When TlCuO (Cmcm) is calculated with r2SCAN+rVV10, the volumetric mass density is 8.75 g cm⁻³ and the cohesive energy (E_coh) is 3.65 eV per atom. We ran r2SCAN+rVV10 on AgBiS2 (Fd-3m, no. 227) and found that its volumetric mass density is 7.20 g cm⁻³, its ΔE vs. competing phases is 0 meV/atom and its cohesive energy (E_coh) is 3.29 eV per atom. When AgBiS2 (matildite, P-3m1) is measured, the density is 6.9 g/cm³ (specific gravity of mineral). When Ga2MgZr (P4/mmm, no. 123) is calculated with r2SCAN, the volumetric mass density is 5.93 g cm⁻³, the cohesive energy (E_coh) is 3.75 eV per atom and the Fermi-level density of states is 0.274 per eV per atom. When Al4PrRhSi2 (P4/mmm, no. 123) is calculated with r2SCAN+rVV10, the volumetric mass density is 4.74 g cm⁻³, the ΔE vs. competing phases is -9 meV/atom and the Fermi-level density of states is 0.24 per eV per atom. We ran r2SCAN on rhombohedral perovskite KNbO3 and found that its volumetric mass density is 4.59 g cm⁻³, its ΔE vs. competing phases is -65 meV/atom and its cohesive energy (E_coh) is 5.94 eV per atom. As measured, KNbO3 (orthorhombic, Amm2) has a density of 4.617 g/cm³. We ran r2SCAN on AgS7Sm3Sn (P63, no. 173) and found that its volumetric mass density is 5.55 g cm⁻³ and its ΔE vs. competing phases is 5 meV/atom. When LaAu2 (P6/mmm) is calculated with r2SCAN, the volumetric mass density is 12.13 g cm⁻³, the ΔE vs. competing phases is -49 meV/atom, the cohesive energy (E_coh) is 4.48 eV per atom and the Fermi-level density of states is 0.72 per eV per atom. We ran rev-vdW-DF2 on F10NaSb3 (P63, no. 173) and found that its volumetric mass density is 4.29 g cm⁻³ and its ΔE vs. competing phases is -2 meV/atom. When it is measured, the density is 4.23 g/cm³ (measured density). We ran r2SCAN on Cr2S2Se (C2/c, no. 15) and found that its volumetric mass density is 4.55 g cm⁻³, its ΔE vs. competing phases is 17 meV/atom and its cohesive energy (E_coh) is 4.04 eV per atom. We ran PBE on In4KMg2 (Cmmm, no. 65) and found that its volumetric mass density is 4.55 g cm⁻³, its ΔE vs. competing phases is 44 meV/atom, its cohesive energy (E_coh) is 1.96 eV per atom and its Fermi-level density of states is 0.47 per eV per atom. When Au2CdZr (Fm-3m, no. 225) is calculated with r2SCAN, the volumetric mass density is 13.03 g cm⁻³, the ΔE vs. competing phases is -21 meV/atom, the cohesive energy (E_coh) is 3.91 eV per atom and the Fermi-level density of states is 0.40 per eV per atom. We ran r2SCAN on CsLuO2 (R3) and found that its volumetric mass density is 5.53 g cm⁻³ and its cohesive energy (E_coh) is 5.46 eV per atom. Measurements on CsLuO2 (phase not stated) find a density of 7.8 g/cm³. When pyrite-type As2Pd is calculated with r2SCAN, the volumetric mass density is 7.77 g cm⁻³, the ΔE vs. competing phases is -97 meV/atom, the cohesive energy (E_coh) is 3.63 eV per atom and the Fermi-level density of states is 0.15 per eV per atom. When it is measured, the density is 7.94 g/cm³ (pyrite, 298 K). We ran r2SCAN on GaK2SbSe4 (C2, no. 5) and found that its volumetric mass density is 4.20 g cm⁻³, its ΔE vs. competing phases is 105 meV/atom and its cohesive energy (E_coh) is 3.03 eV per atom. When Sc6Nb2C5 (R-3m) is calculated with r2SCAN+rVV10, the volumetric mass density is 4.36 g cm⁻³, the cohesive energy (E_coh) is 6.65 eV per atom and the Fermi-level density of states is 0.40 per eV per atom. We ran r2SCAN+rVV10 on HgTeO4 (P2/c) and found that its volumetric mass density is 7.83 g cm⁻³, its ΔE vs. competing phases is 14 meV/atom and its cohesive energy (E_coh) is 3.32 eV per atom. We ran r2SCAN+rVV10 on KNaRb (Imma, no. 74) and found that its volumetric mass density is 1.22 g cm⁻³, its ΔE vs. competing phases is 23 meV/atom, its cohesive energy (E_coh) is 0.94 eV per atom and its Fermi-level density of states is 0.66 per eV per atom. We ran PBEsol on La5Pb3C (P63/mcm) and found that its volumetric mass density is 8.26 g cm⁻³ and its Fermi-level density of states is 1.28 per eV per atom. We ran r2SCAN on In2LiS2Sb (I-4m2, no. 119) and found that its volumetric mass density is 4.41 g cm⁻³, its ΔE vs. competing phases is 89 meV/atom and its cohesive energy (E_coh) is 3.22 eV per atom. We ran r2SCAN on F9In2Lu (C2/c, no. 15) and found that its volumetric mass density is 4.15 g cm⁻³, its ΔE vs. competing phases is 40 meV/atom and its cohesive energy (E_coh) is 4.68 eV per atom. When Al3As2Ge5Si2 (P-4m2, no. 115) is calculated with r2SCAN, the volumetric mass density is 4.00 g cm⁻³, the ΔE vs. competing phases is 36 meV/atom, the cohesive energy (E_coh) is 3.94 eV per atom and the Fermi-level density of states is 0.09 per eV per atom. We ran r2SCAN+rVV10 on K2O2 (Cmce) and found that its volumetric mass density is 2.48 g cm⁻³ and its cohesive energy (E_coh) is 3.11 eV per atom. Experimentally, it has a density of 2.4 g/cm³. We ran r2SCAN on CaGaN3Sn (R3m, no. 160) and found that its volumetric mass density is 5.95 g cm⁻³, its ΔE vs. competing phases is 48 meV/atom and its cohesive energy (E_coh) is 4.33 eV per atom. When YbAs (Fm-3m) is calculated with r2SCAN+rVV10, the volumetric mass density is 8.68 g cm⁻³, the ΔE vs. competing phases is -52 meV/atom, the cohesive energy (E_coh) is 4.08 eV per atom and the Fermi-level density of states is 2.27 per eV per atom. Measurements on YbAs (Fm-3m) find a density of 8520 kg/m³ (NaCl structure, single crystal, X-ray lattice constants). When Co3Ge2Si (P6/mmm) is calculated with r2SCAN+rVV10, the volumetric mass density is 7.44 g cm⁻³, the ΔE vs. competing phases is 144 meV/atom, the cohesive energy (E_coh) is 4.76 eV per atom and the Fermi-level density of states is 0.33 per eV per atom. We ran r2SCAN+D4 on Br2CdSb2 (P-3m1, no. 164) and found that its volumetric mass density is 5.24 g cm⁻³ and its ΔE vs. competing phases is 35 meV/atom. We ran PBEsol on H9LaPdRe (P-6m2, no. 187) and found that its volumetric mass density is 7.78 g cm⁻³ and its Fermi-level density of states is 0.30 per eV per atom. We ran r2SCAN on As2PtY2 (P63mc, no. 186) and found that its volumetric mass density is 7.82 g cm⁻³, its ΔE vs. competing phases is 32 meV/atom, its cohesive energy (E_coh) is 5.45 eV per atom and its Fermi-level density of states is 0.14 per eV per atom. When pyrite-type PdS2 (Pa-3, no. 205) is calculated with r2SCAN, the volumetric mass density is 5.44 g cm⁻³, the ΔE vs. competing phases is 75 meV/atom, the cohesive energy (E_coh) is 3.61 eV per atom and the Fermi-level density of states is 0.61 per eV per atom. In experiments on PdS2 (Pbca), the density is 4.75 g/cm³. When full-Heusler HfMnRh2 is calculated with r2SCAN, the volumetric mass density is 11.66 g cm⁻³, the cohesive energy (E_coh) is 5.95 eV per atom and the Fermi-level density of states is 0.26 per eV per atom. We ran r2SCAN on SSeTc (F-43m, no. 216) and found that its volumetric mass density is 6.10 g cm⁻³, its ΔE vs. competing phases is -4 meV/atom and its cohesive energy (E_coh) is 4.59 eV per atom. We ran r2SCAN on I2O5Sc2Sr3 (Cmcm, no. 63) and found that its volumetric mass density is 4.68 g cm⁻³, its ΔE vs. competing phases is 2 meV/atom and its cohesive energy (E_coh) is 5.64 eV per atom.